| compound | case | functional | remark | C_Q (e²qQ/h) of ¹⁷O [MHz] |
|---|---|---|---|---|
| InGaZnO₄ (amorphous, quench rate = 3 K/ps) | O atom (bonded to 1 In, 1 Ga and 2 Zn; 2.90 Å from the defect) at an O vacancy holding two H (charge 0; as two H on metals; the missing O was bonded to 2 In, 1 Ga and 1 Zn; nearest metals Ga at 1.7 Å, Zn at 2.0 Å, In at 2.2 Å, In at 2.6 Å and Zn at 3.3 Å) | HSE06 on r2SCAN geometries | such values missed their lab check; a learned potential made the glass | 2.33 |